Simulation summary

With r2SCAN-D4//ωB97X-D3(BJ), we obtain for the gas-phase dissociative electron attachment e⁻ + ZrEtCl2 → ZrEtCl + Cl⁻ (remark: not checked against measurements; a ground state's spin is unsure) a thermochemical threshold E$_{th}$(0 K) of 1.79 eV. Calculations on the reaction IrS$_2$(g) + e⁻ → IrS⁺(g) + S(g) + 2e⁻ with PBE0-D3(BJ)//ωB97X-D3(BJ) (remark: not checked against measurements) yield a thermochemical threshold E$_{th}$(0 K) of 12.83 eV. With PBE0-D3(BJ)//ωB97X-D3(BJ), we obtain for the gas-phase dissociative ionization e⁻ + YH(OEt)2 → YH(OEt) + OEt⁺ (rearranged) + 2 e⁻ (remark: not checked against measurements) a thermochemical threshold E$_{th}$(0 K) of 11.06 eV. With r2SCAN-D4//ωB97X-D3(BJ), we obtain for the gas-phase dissociative ionization e⁻ + GaH2(NEt2) → GaH2 + NEt2⁺ (rearranged) + 2 e⁻ (remark: not checked against measurements) a thermochemical threshold E$_{th}$(0 K) of 8.42 eV.